| Compound | Space group | System | Method | Remark | Result |
|---|---|---|---|---|---|
| sapphire (aluminum(III) oxide) | - | carbon-for-oxygen substitution neighboring a lanthanum-for-aluminum substitution, charge +1, spin 1/2, about C1 symmetry, nucleus: Al with 4 O at 1.75 to 2.14 Å and 1 C at 1.94 Å, 1.94 Å from the atom with the most spin | HSE06 hybrid DFT | this charge is never the stable one; the sign means little, as η is near 1 | quadrupole coupling eQVzz/h of ²⁷Al -9.76 MHz; field-gradient asymmetry η 0.97 |
| Ru segregated to the coincidence interface between Rh(111) and TiN(001) | - | one solute atom per 1.00 nm², matched at 16:11 surface cells, rotated by 4.3°, TiN strained by 2.4% and -0.8% | RPBE | not checked against measurements; an idealized interface, with no sites tried inside the TiN | segregation energy from a substitutional site in bulk Rh (negative if bound) (most stable site) 0.01 eV |
| Si(111) with an overlayer of Si<sub>3</sub>N<sub>4</sub> | - | N atom (bonded to 3 Si at 1.69 to 1.77 Å; 3.5 Å from the defect's centre; 0.7 Å into the amorphous Si3N4 from the interface) at an N vacancy (charge +1; 1.2 Å into the amorphous Si3N4 from the interface) in a stack | PBEsol ΔSCF on HSE06 geometries | atoms' shifts narrowly missed their lab check; one small model of the interface; atoms move off their sites | core-level N 1s binding-energy shift (relative to the mean line inside the amorphous Si3N4 without the defect) 0.18 eV; initial-state part of the N 1s shift (relative to the mean line inside the amorphous Si3N4 without the defect) 0.66 eV; final-state (screening) part of the N 1s shift (relative to the mean line inside the amorphous Si3N4 without the defect) -0.48 eV |
| aqueous PAA/HF oxidation of the Si-H bond, with Si(SiH<sub>3</sub>)F<sub>2</sub>-H as a cluster model of silicon | - | 3 further explicit waters, etchant at 1 mol/L, its parts already together, multistep oxidation | r2SCAN-D4/SMD//B3LYP-D4 | this method missed its lab check; in ωB97M-V/SMD it lies below a neighboring minimum, so is no barrier from that side | Gibbs energy of the first transition state relative to the separated reactants (Si-O forms and 3 H transfers, 25 °C) 24.0 kJ/mol |
| amorphous In-Ga-Zn oxide (In:Ga:Zn = 3:1:2) | - | Zn atom (bonded to 4 O; 3.39 Å from the defect) at an O vacancy (charge +2; the missing O was bonded to 1 In, 2 Ga and 1 Zn; nearest metals Zn at 2.2 Å, Ga at 2.3 Å, Ga at 2.4 Å, In at 2.5 Å and Zn at 3.4 Å) | r2SCAN meta-GGA | such values missed their lab check; a learned potential made the glass | quadrupole coupling C_Q of ⁶⁷Zn 29.6 MHz; field-gradient asymmetry η 0.30 |
| ZrI<sub>4</sub> adsorbate on D0₂₃-type ZrAl<sub>3</sub>(110), Al termination | - | - | RPBE//rev-vdW-DF2 | the same calculation in rev-vdW-DF2 missed its lab check on binding energies | harmonic free energy of adsorption at 10 Pa (200 °C) 0.15 eV; harmonic free energy of adsorption at 10 Pa (300 °C) 0.44 eV; harmonic free energy of adsorption at 10 Pa (400 °C) 0.71 eV |
| diamond (carbon) | - | substitutional aluminum neighboring substitutional boron, charge 0 | r2SCAN meta-GGA | such values missed their lab check; one k-point can split like atoms by about 0.3 eV | initial-state C 1s binding-energy shift from the perfect crystal (mean over 3 atoms 1.8 Å from the defect's centre) -0.14 eV; initial-state C 1s binding-energy shift from the perfect crystal (mean over 3 atoms 2.3 Å from the defect's centre) -2.18 eV; initial-state C 1s binding-energy shift from the perfect crystal (mean over 2 atoms 2.8 Å from the defect's centre) -0.17 eV; initial-state C 1s binding-energy shift from the perfect crystal (mean over 3 atoms 3.0 Å from the defect's centre) 0.72 eV; initial-state C 1s binding-energy shift from the perfect crystal (mean over 3 atoms 3.4 Å from the defect's centre) 0.36 eV |
| a-InGaZnO (In:Ga:Zn = 2:3:1) | - | O atom (bonded to 1 In and 2 Ga; 2.57 Å from the defect) at interstitial H (charge -1; as H on metal; nearest metals In at 1.9 Å, In at 2.0 Å, Ga at 2.7 Å, In at 3.1 Å and Zn at 3.2 Å) | r2SCAN meta-GGA | such values missed their lab check; a learned potential made the glass; usually not the lowest form at this charge; includes a lasting rearrangement of the glass | quadrupole coupling C_Q of ¹⁷O 5.28 MHz; field-gradient asymmetry η 0.63 |
| HfZrO4 | Pc | Sb on Hf's site, net spin 1 μB at charge -4 and 0 μB at charge -5 | r2SCAN meta-GGA | one charge is never the lowest (negative U); the same atoms are lower as another defect; an unsure charge correction; the host also self-traps holes; such energies were too low in their lab check | vertical emission energy if radiative (hole capture at charge -5) 2.94 eV |
| the aqueous reaction S(O)2(OH)(OOH) + Si(GeH3)4 → H2SO4 + Si(GeH3)3(OGeH3) | - | undissociated molecules at 1 mol/L in pure water, no explicit solvent | ωB97M-V/C-PCM//B3LYP-D4 | checked against only a few measurements | Gibbs energy of reaction at 25 °C -418.0 kJ/mol |
| the reaction PH3* → PH2* + H* on Si-terminated Mo5Si3(110) | - | - | rev-vdW-DF2 | - | P-H distance in the transition state (breaking bond) 1.75 Å; magnitude of the transition state's imaginary frequency (rigid slab) 409 cm-1; net Bader charge on the adsorbate in the transition state -0.25 e; zero-point correction to the forward barrier -0.05 eV |
| amorphous In-Zn oxide (In:Zn = 1:5) | - | O atom (bonded to 1 In and 2 Zn; to 2 In and 2 Zn without the defect; 2.03 Å from the defect) at an O vacancy (charge +2; the missing O was bonded to 2 In and 2 Zn; nearest metals In at 2.4 Å, In at 2.5 Å, Zn at 2.6 Å, Zn at 2.6 Å and Zn at 3.4 Å) | HSE06 on r2SCAN geometries | such values missed their lab check; a learned potential made the glass | quadrupole coupling C_Q of ¹⁷O -3.27 MHz |
| 2H-aluminium nitride | - | magnesium-for-aluminum substitution neighboring a zinc-for-aluminum substitution, in its lowest form at each charge | DD-r2SCAN | the spin is unsure; not checked against measurements | lowest principal value of the elastic dipole (positive if it expands the crystal) (charge +1, Fermi level at the valence band top) 10.7 eV; middle principal value of the elastic dipole (positive if it expands the crystal) (charge +1, Fermi level at the valence band top) 13.8 eV; highest principal value of the elastic dipole (positive if it expands the crystal) (charge +1, Fermi level at the valence band top) 16.4 eV |
| amorphous Al2O3 on monolayer WSe2 | - | Al atom (bonded to 6 O at 1.81 to 2.08 Å; 2.0 Å from the defect's centre; 3.4 Å into the amorphous Al2O3 from the interface) at an O dangling bond (backed by one Al) (charge -1; 1.7 Å into the amorphous Al2O3 from the interface) in a stack | PBEsol ΔSCF on HSE06+D3(BJ) geometries | atoms' shifts narrowly missed their lab check; one small model of the interface; includes a wider rearrangement of the stack; a bond of the stack has broken; the defect has rebonded away from its first site; the frozen core made Al's shifts 12% off in test molecules | core-level Al 2p binding-energy shift (relative to the same atom without the defect) -0.23 eV; initial-state part of the Al 2p shift (relative to the same atom without the defect) -0.17 eV; final-state (screening) part of the Al 2p shift (relative to the same atom without the defect) -0.06 eV |
| 4H-SiC | P63mc | As on Si's site next to Ga on Si's site, 4H polytype, charge 0, on the Si site with 4 C at 1.88 to 1.89 Å and the Si site with 4 C at 1.89 to 1.90 Å, atom: C with 2 Si at 1.86 Å, 1 As at 1.89 Å and 1 Ga at 2.01 Å, 1.9 Å from the defect | PBEsol ΔSCF on r2SCAN geometries | such values missed their lab check | core-level C 1s binding-energy shift (relative to the same site in the perfect crystal) 0.21 eV; core-level C 1s binding-energy shift (relative to the mean over C's sites in the perfect crystal) 0.24 eV |
| AlH(CH<sub>3</sub>)<sub>2</sub>(ads) → AlH(CH<sub>3</sub>)(ads) + CH<sub>3</sub>(ads) on the Al-terminated (110) surface of Al<sub>3</sub>Ta at a CH<sub>3</sub> precoverage of 8.6 nm⁻² | - | 1.4 nm² cell | harmonic transition-state theory on optB88-vdW//rev-vdW-DF2 | the same calculation in rev-vdW-DF2 missed its lab check on clean surfaces' barriers; the layer has a lower arrangement that the search missed; the surface itself rearranges; the layer rearranges into a higher form than its reference, and a lower one may exist; any barrier to entering the layer is left out; only an estimate, as no saddle converged; may be too fast, as any rise to the separated fragments isn't counted; a reactant or product has no intact minimum | log10 of the reaction probability per collision from the gas (300 °C, if the layer doesn't block it) -8.6 |